PBE0-1/3 predicts that ordered In$_{0.8}$Ga$_{0.2}$P$_{0.4}$Sb$_{0.6}$ (R3m) ((0001)-plane biaxial strain: +0.8%) has an average volume per atom of 29.8 Å³/atom.
vdW-DF2 gives GaNSc$_{3}$ (Pm$\bar{3}$m) a density of states within about 0.2 eV of the Fermi energy of 0.506 states/eV per atom.
HSE06 predicts that Al$_{2}$As$_{2}$InP (I$\bar{4}$m2) (at 1 gigapascals) has a calculated E$_{gap}$ of 2.03 eV.
PBEsol predicts that Ba4PBiO (I4mm) (+2.25% shear strain between [100] and [001]) has a softest optical mode frequency at q = 0 (negative if unstable) of 25.65 cm^-1.
LDA predicts that AuInSc$_{2}$ (P4/mmm) (at 2 gigapascals) has an average volume per atom of 19.2 Å³/atom.
PBEsol+DMFT gives Pd$_{3}$Ta$_{2}$ (Fmmm) a largest long-lived d-shell local moment in the paramagnetic state of 0.025 μB, a largest instantaneous d-electron local moment of 0.826 μB and a quasiparticle mass renormalization of 1.013.
rVV10 gives AlSbSe$_{3}$ (C2/m) a formation energy of -0.43 eV atom⁻¹.
WC predicts that ordered Ga$_{2}$Te$_{1.5}$S$_{0.5}$Se (Cm) has a m$_{e}$* of 0.34 m_e.